First-principles data

Formula  Symmetry  System  Functional  Remark  Work function [eV]
C5 Si1 Ta6  -  (100)-oriented slab, about 10 Å thick ({110} on the underlying cubic axes), with Mo for the outermost Ta  r2SCAN  -  4.3
zirconium titanium carbide ZrTiC2  P4/mmm, No. 123  (110) face, 9.1 Å film  PBE  -  4.0
MgAl4 intermetallic  R-3m, No. 166  (10-11) face, 7.6 Å film  PBE  -  3.9
Co  -  (110) film, about 9 Å thick, with Ir for the outermost Co  PBEsol  -  5.3
WMo2  Fmmm  (010) surface, 4.4 Å film  r2SCAN  -  4.5
MoRu2Al intermetallic  Fm-3m, No. 225  (110) face, 8.6 Å film  PBEsol  -  4.7
TiGeSi  -  (010) film, about 8 Å thick (on the ordered crystal's own axes), with C for the outermost Ge  PW91  -  3.9
marcasite-type RuAs2  Pnnm  (100) surface, 5.4 Å film  LDA  -  5.0
cobalt nickel silicide CoNiSi4  R-3m, No. 166  (11-20) face, 3.8 Å film  PBE  -  4.6
Ag3Cd  Pnnm  (100) surface, 10.0 Å film  optB86b-vdW  -  4.6
Cd1 S3 Si1  P3m1, No. 156  2D sheet, 1 layer  PBE+D3(BJ)  doubtful  4.9
Ru2CoNi3Al6  Cmmm  (010) surface, 12.5 Å film  r²SCAN+rVV10  -  5.0